First-principles data

Au₅Ag₄Bi (P3m1); PET-OMAD-S (machine-learned potential); elastic constant C11 112.3 GPa; elastic constant C12 112.4 GPa; elastic constant C13 85.35 GPa; elastic constant C33 100.6 GPa; elastic constant C44 6.67 GPa
Ti₂VPtN (P4/mmm), under biaxial strain of -1% in the (110) plane; OFR2; cell volume per atom 12.8 Å³ per atom
TiWS3Se (P3m1); LAK (remark: doubtful: it includes the strain energy of another functional's geometry); formation enthalpy -0.99 eV/atom
WCr₂PtC (P4/mmm); DFT (LDA) (remark: doubtful: it includes the strain energy of another functional's geometry); formation enthalpy -0.01 eV/atom